adlayer of C2H5 on Al-terminated D023-ZrAl3(110), supercell area of 1.47 nm²
functional: optB88-vdW//rev-vdW-DF2
remark: not checked against measurements; the surface itself rearranges
adlayer formation energy per adsorbate at 8.2/nm², with gaseous CH4 and H2 as reference states: 1.33 eV

Al(CH3) adlayer on Al-terminated NiAl(100), supercell area of 1.0 nm²
functional: rev-vdW-DF2
remark: not checked against measurements
mean reaction energy per adsorbate for forming the adlayer from Al(s), CH4(g) and H2(g), at 1.0 nm⁻²: -0.55 eV
mean reaction energy per adsorbate for forming the adlayer from Al(s), CH4(g) and H2(g), at 2.0 nm⁻²: -0.50 eV
mean reaction energy per adsorbate for forming the adlayer from Al(s), CH4(g) and H2(g), at 4.0 nm⁻²: -0.42 eV
mean reaction energy per adsorbate for forming the adlayer from Al(s), CH4(g) and H2(g), at 6.0 nm⁻²: -0.32 eV
mean reaction energy per adsorbate for forming the adlayer from Al(s), CH4(g) and H2(g), at 7.0 nm⁻²: -0.24 eV
mean reaction energy per adsorbate for forming the adlayer from Al(s), CH4(g) and H2(g), at 8.0 nm⁻²: -0.14 eV

adsorbed N,N'-dimethylacetamidinate on Al-terminated Ni2Al3(10-11), 1.93 nm² cell, Me-amd: N,N'-dimethylacetamidinate
functional: rev-vdW-DF2
remark: not checked against measurements
average formation energy per adsorbate at a coverage of 3.6 nm⁻², relative to gas-phase CH4, NH3 and H2: 2.41 eV

adlayer of atomic Cu on Al/Cu-terminated η2-CuAl(001) (axes b < c < a), supercell area of 1.23 nm²
functional: rev-vdW-DF2
remark: not checked against measurements; lies above a mixture of thinner and denser layers in rev-vdW-DF2
average formation energy per adsorbate at a coverage of 2.4 nm⁻², relative to bulk Cu: 0.13 eV
average formation energy per adsorbate at a coverage of 4.1 nm⁻², relative to bulk Cu: 0.09 eV
average formation energy per adsorbate at a coverage of 10.6 nm⁻², relative to bulk Cu: 0.08 eV
average formation energy per adsorbate at a coverage of 12.2 nm⁻², relative to bulk Cu: 0.09 eV
average formation energy per adsorbate at a coverage of 14.6 nm⁻², relative to bulk Cu: 0.10 eV
average formation energy per adsorbate at a coverage of 16.2 nm⁻², relative to bulk Cu: 0.11 eV